Computed values

Q: What does r²SCAN on r²SCAN+rVV10 geometries give for an I atom (bonded to Hf; one of 4 alike) of intact adsorbed HfI4 on OSiMe3- and OH-terminated amorphous SiO₂ (2.1 and 2.1 per nm², respectively) (coverage 0.69 per nm²) (remark: one small patch, and a learned potential made the glass; the surface is metastable, as it has a lower form)?
A: The net Bader charge of the iodine atom in the ground state is -0.56 e, the q_Bader(I) with the core hole (hole charge included) is 0.10 e, the ΔN_Bader of the adsorbate (core-hole state minus ground state, overestimates charge transfer) is 0.12 and the max–min spread in initial-state I 3d5/2 chemical shifts among like atoms is 0.34 eV.

Task: estimate the r2SCAN meta-GGA result for Iᵢ diffusion in nickel monoaluminide (Pm3̄m) (at rest I takes a site of Al and pushes that atom out, at the highest saddle for diffusion in three dimensions, I next to 8 Ni and 6 Al, host Al/Ni displaced off the lattice sites).
Answer: partial charge on iodine from Bader analysis -0.45 e and V_Bader(I) 20.1 Å3